{"compound": "HfZrBr8", "space_group": "P2", "system": "Se substituting for Br (site 2 of 4), 1 in 32", "method": "PBE0@PBE", "calculated HOMO-LUMO gap [eV]": 2.111, "total spin magnetic moment of the cell [μ_B]": 1, "maximum local spin moment [μ_B]": 0.341}
{"compound": "monoclinic GeSi2", "space_group": "Cm", "system": "neutral vacancy on the Si sublattice (site 3 of 8), 24 atoms/cell", "method": "LDA", "calculated HOMO-LUMO gap [eV]": 0.000}
{"compound": "cubic ordered Hg0.75Zn0.25Te", "space_group": "P-43m", "system": "Bi-for-Te substitution, 1 of 16 replaced", "method": "LDA", "calculated HOMO-LUMO gap [eV]": 0.000}
{"compound": "ferroelectric LiTaO3", "space_group": "R3c", "system": "Ru substituting for Ta, 1 in 8", "method": "r2SCAN", "calculated HOMO-LUMO gap [eV]": 1.359}